| Compound | Space group | Case | Functional | Surface energy [J/m2] |
|---|---|---|---|---|
| CoNiSi4 | R-3m | (10-10) surface, 5.4 Å film | r2SCAN | 2.0 |